Computed values

LiSnBr3 (R3c, no. 161); HISS; calculated band gap 3.73 eV
SnPtS3Se (Cm), sheet, 3 layers; DFT (LDA) (remark: doubtful); EA 5.26 eV